We ran r²SCAN on YSc5N6 in Cmmm and found that its lattice parameter a is 4.591 Å, its cell length b is 13.72 Å, its unit cell dimension c is 4.590 Å, its calculated density is 4.567 g/cm^3, its ⟨d_NN⟩ is 2.243 Å and its shortest interatomic contact is 2.184 Å.

When In2AlAs2Sb in P3m1 is calculated with r²SCAN, the lattice parameter a is 4.320 Å and the unit cell dimension c is 10.64 Å.

We ran GGA-PBE on MoSiC2 in #186 and found that its lattice parameter a is 3.114 Å and its unit cell dimension c is 11.18 Å.

We ran DFT-LDA on PdRuLa7Te2 in #8 and found that its lattice parameter a is 18.79 Å, its cell length b is 4.004 Å and its unit cell dimension c is 9.787 Å.